First-principles data

Pa3Ru2RhGa3 (No. 189) by DFT (r2SCAN) -> wavelength of the reflectance dip 570 nm, reflectivity at the dip 50 %